First-principles data

## H interstitial near the SiO2/Si(001) interface (model 2), 0.1 Å into the Si from interface 2, bonded to 2 Si at charge +1, bonded to 1 Si at charge -1
HISS results
remark: one site in one model; includes a wider rearrangement of the stack; its depth differs with its charge; the same calculation in HSE06 missed its lab check
spacing of the (q/q−1) and (q+1/q) charge transition levels, U_eff = ε(q/q−1) − ε(q+1/q), at q = 0: 0.36 eV

## C on Si's site near the interface of SiO2 on the polar faces of 4H-SiC, 0.8 Å into the 4H-SiC from interface 1, the Si face, (0001), of 4H-SiC against SiO2, at a site bonded to 3 C + 1 O
TASK results
remark: one site in one model; includes a wider rearrangement of the stack; its depth differs with its charge; the same calculation in HSE06 missed its lab check
spacing of the (q/q−1) and (q+1/q) charge transition levels, U_eff = ε(q/q−1) − ε(q+1/q), at q = +1: -0.28 eV
spacing of the (q/q−1) and (q+1/q) charge transition levels, U_eff = ε(q/q−1) − ε(q+1/q), at q = 0: 2.39 eV

## near-interface V_N, SiO2 on the polar faces of GaN, 1.3 Å into the GaN from interface 1, the Ga face, (0001), of GaN against SiO2, at a site bonded to 4 Ga
HISS results
remark: one site in one model; the defect moves or rebonds away from this site; includes a wider rearrangement of the stack; the same calculation in HSE06 missed its lab check
spacing of the (q/q−1) and (q+1/q) charge transition levels, U_eff = ε(q/q−1) − ε(q+1/q), at q = 0: 0.33 eV
spacing of the (q/q−1) and (q+1/q) charge transition levels, U_eff = ε(q/q−1) − ε(q+1/q), at q = -1: 1.40 eV
spacing of the (q/q−1) and (q+1/q) charge transition levels, U_eff = ε(q/q−1) − ε(q+1/q), at q = -2: -0.34 eV

## N_O in a-InGaZnO4 (cooling rate 3 K/ps), at an O site originally bonded to Zn at 1.99 Å, In at 2.03 Å, In at 2.05 Å
HISS results
remark: a learned potential made the glass; not checked against measurements, and a related check on crystals missed; a single hole may be bound too weakly; one site in one model
correlation energy U: 0.75 eV

## interstitial O2 molecule in a-InGaZnO of composition In:Ga:Zn = 3:1:1, at a site beside a void where it rests at charge 0 as a triplet O2 molecule, with O bonded to no metal, and O bonded to no metal
HISS results
remark: a learned potential made the glass; not checked against measurements, and a related check on crystals missed; one site in one model
correlation energy U: 0.14 eV

## interstitial O atom in the vicinity of the a-Al2O3/a-InGa3Zn2O8 interface, 1.2 Å into the amorphous Al2O3 from interface 2, bonded to 1 Ga + 1 O + 1 Zn at charge +2, bonded to 2 Al + 1 Zn at charge -2
HSE06 hybrid DFT results
remark: one site in one model; not converged with the cell's size; its depth differs with its charge; this method missed its lab check
spacing of the (q/q−1) and (q+1/q) charge transition levels, U_eff = ε(q/q−1) − ε(q+1/q), at q = +1: 0.03 eV
spacing of the (q/q−1) and (q+1/q) charge transition levels, U_eff = ε(q/q−1) − ε(q+1/q), at q = 0: 2.03 eV

## missing Si atom close to the Si3N4/Si(001) heterointerface, 9.3 Å into the Si from interface 2, at a site bonded to 4 Si
r2SCAN meta-GGA results
remark: one site in one model; a nearby site is lower; a lower state of another sort isn't counted; the same calculation in HSE06 missed its lab check
spacing of the (q/q−1) and (q+1/q) charge transition levels, U_eff = ε(q/q−1) − ε(q+1/q), at q = +1: 0.16 eV

## N on O's site in amorphous In-Ga oxide (In:Ga = 3:1), at an O site originally bonded to Ga at 1.93 Å, In at 2.14 Å, In at 2.16 Å, In at 2.27 Å
HSE06 hybrid DFT results
remark: a learned potential made the glass; not checked against measurements, and a related check on crystals missed; a single hole may be bound too weakly; one site in one model
correlation energy U: -0.85 eV

## O_i defect in amorphous In-Ga-Zn oxide, cation ratio In:Ga:Zn = 5:1:6, at a site where it rests at charge 0 as a peroxide ion, with O bonded to In at 2.20 Å, In at 2.28 Å, In at 2.55 Å, and O bonded to In at 2.23 Å, In at 2.28 Å, Zn at 2.40 Å
DD-PBE0 results
remark: a learned potential made the glass; not checked against measurements, and a related check on crystals missed; a single hole may be bound too weakly; one site in one model; includes a lasting rearrangement of the glass
correlation energy U: -1.50 eV

## peroxide defect (q = +2) formed by hole self-trapping in amorphous In-Ga oxide with In:Ga = 1:2, on atoms within a few Å of an O site at the top of the valence band, originally bonded to Ga at 1.80 Å, In at 2.13 Å, In at 2.20 Å
HISS results
remark: a learned potential made the glass; not checked against measurements, and a related check on crystals missed; a single hole may be bound too weakly; one site in one model
correlation energy U: -0.73 eV

## N on O's site in amorphous Ga-Zn oxide (Ga:Zn = 2:1), at an O site originally bonded to Ga at 1.86 Å, Ga at 1.92 Å, Ga at 2.02 Å
HSE06 hybrid DFT results
remark: a learned potential made the glass; not checked against measurements, and a related check on crystals missed; a single hole may be bound too weakly; one site in one model; includes a lasting rearrangement of the glass
correlation energy U: 0.12 eV

## single N-for-O substitution in an amorphous oxide with cation composition In:Ga:Zn = 2:2:1, at an O site originally bonded to In at 2.10 Å, In at 2.11 Å, In at 2.16 Å, In at 2.65 Å
HISS results
remark: a learned potential made the glass; not checked against measurements, and a related check on crystals missed; a single hole may be bound too weakly; one site in one model
correlation energy U: -0.07 eV

## interface of SiO2 on Si0.5Ge0.5(001) (strained to match Si) with a nearby Si dangling bond whose three back bonds go to Ge, O and Si, 0.7 Å into the Si0.5Ge0.5 from interface 2
TASK results
remark: one site in one model; the same calculation in HSE06 failed its lab check on Si and SiC
spacing of the (q/q−1) and (q+1/q) charge transition levels, U_eff = ε(q/q−1) − ε(q+1/q), at q = 0: 0.98 eV

## self-trapped hole center in a-Ga2O3 (peroxide configuration, q = +2), on atoms within a few Å of an O site at the top of the valence band, originally bonded to Ga at 1.78 Å, Ga at 1.78 Å
HSE06 hybrid DFT results
remark: a learned potential made the glass; not checked against measurements, and a related check on crystals missed; a single hole may be bound too weakly; one site in one model
correlation energy U: -0.93 eV

## oxygen vacancy near the a-Al2O3/a-InGaZnO4 interface, 1.5 Å into the amorphous InGaZnO4 from interface 1, at a site bonded to 1 Ga + 2 In
r2SCAN meta-GGA results
remark: one site in one model; a nearby site is lower; a lower state of another sort isn't counted; the carrier is trapped on other atoms nearby; a lower structure may be missing; the same calculation in HSE06 missed its lab check
spacing of the (q/q−1) and (q+1/q) charge transition levels, U_eff = ε(q/q−1) − ε(q+1/q), at q = +1: -0.14 eV

## single N-for-O substitution in an amorphous oxide with cation composition In:Ga:Zn = 3:2:1, at an O site originally bonded to Ga at 1.97 Å, In at 2.12 Å, In at 2.19 Å, In at 2.22 Å
HSE06 hybrid DFT results
remark: a learned potential made the glass; not checked against measurements, and a related check on crystals missed; a single hole may be bound too weakly; one site in one model
correlation energy U: 0.49 eV